First-principles data

When AuSn6Se3S2 (C2/m) is calculated with r2SCAN+rVV10, the E_F-referenced center of mass of the occupied Se 4p partial DOS is -3.77 eV, the S 3p orbital occupancy per atom is 4.6 and the E_F-referenced center of mass of the occupied S 3p partial DOS is -4.02 eV.
When cubic intermetallic TaRuIrZn (F-43m) is calculated with r²SCAN, the intensity reflection coefficient at 450 nm is 48 %, the intensity reflection coefficient at 550 nm is 54 %, the intensity reflection coefficient at 633 nm is 54 % and the intensity reflection coefficient at 650 nm is 54 %.